First-principles data

Calculations on the O knock-on in Si2N2O (sinoite structure, axes c < b < a, bonded to 2 Si, 200-atom cell at 0 K, kicked about 3° off [001], 79° from pointing at a bonded neighbour, on a line that passes 0.2 Å from the O atom 4.8 Å ahead, one trajectory after a recoil of 17.2 eV) with r2SCAN molecular dynamics (remark: may be off, as a trajectory didn't conserve energy well) yield a kinetic energy of the struck atom (at 3.12 fs) of 16.64 eV, a kinetic energy of the struck atom (at 3.91 fs) of 16.33 eV, a kinetic energy of the struck atom (at 5.48 fs) of 15.44 eV, a kinetic energy of the struck atom (at 8.71 fs) of 12.44 eV, a kinetic energy of the struck atom (at 12.22 fs) of 8.40 eV and a kinetic energy of the struck atom (at 18.81 fs) of 4.25 eV.